With PBEsol (partly with r2SCAN force constants) + T-matrix and Boltzmann transport, we obtain for Y on Ga's site in alpha-Ga2O3 in R-3c (neutral, 1e20 defects/cm³) (remark: the same calculation in r2SCAN missed its lab check) an average defect scattering rate of 1.5 THz phonons from the force-constant difference alone of 0.98 ns⁻¹, an average defect scattering rate of 2 THz phonons from the force-constant difference alone of 3.8 ns⁻¹, an average defect scattering rate of 3 THz phonons from the force-constant difference alone of 53 ns⁻¹, an average defect scattering rate of 4 THz phonons from the force-constant difference alone of 66 ns⁻¹, an average defect scattering rate of 6 THz phonons from the force-constant difference alone of 29 ns⁻¹ and an average defect scattering rate of 8 THz phonons from the force-constant difference alone of 90 ns⁻¹.

With PBEsol (partly with r2SCAN force constants) + T-matrix and Boltzmann transport, we obtain for a phosphorus-on-antimony substitution (P_Sb) in AlSb (aluminium antimonide) (with 1 × 10²⁰ cm⁻³ of charge-neutral defects) (remark: the same calculation in r2SCAN missed its lab check) an average defect scattering rate of 0.5 THz phonons from the force-constant difference alone of 0.0078 ns⁻¹, an average defect scattering rate of 1 THz phonons from the force-constant difference alone of 0.22 ns⁻¹, an average defect scattering rate of 1.5 THz phonons from the force-constant difference alone of 4.8 ns⁻¹, an average defect scattering rate of 2 THz phonons from the force-constant difference alone of 34 ns⁻¹ and an average defect scattering rate of 3 THz phonons from the force-constant difference alone of 44 ns⁻¹.